Simulation summary

Al1 Lu3 O6 [No. 148] by HSE06 hybrid DFT → net moment 0.00 μB/atom
Ag2 F6 Xe1 [No. 64], element: Ag by PBEsol+U+V → mean U by linear response 6.94 eV, mean V to the ligands by linear response 1.25 eV, d share of the valence-band top by PBEsol+U+V 22 %
Ag1 K1 O1 [No. 139] by r2SCAN meta-GGA → density 4.11 g/cm³, cohesive energy 3.07 eV/atom; vs lab value: Ag1 K1 O1 (tetragonal, I-4): density 4.04 g/cm³ (X-ray density)
As3 Na11 Zn4 [No. 187] by DFT (PBE) → net moment 0.00 μB/atom
Sr2FeO2(CO3) [Amm2] by r2SCAN+U → net moment 0.00 μB/atom
Be1 I12 Zr6 [No. 148] by diffusion Monte Carlo on cohesion (with LDA's fixed nodes) → cohesive energy by diffusion Monte Carlo 3.77 eV per atom
B1 Eu1 In1 S3 [No. 174] by r2SCAN+rVV10 → density 4.40 g/cm³, cohesive energy 4.44 eV/atom
ScVCo2Sb2 [I-42d] by DFT (PBE) → density 7.28 g/cm³, energy above competing phases -86 meV/atom, cohesive energy 4.68 eV/atom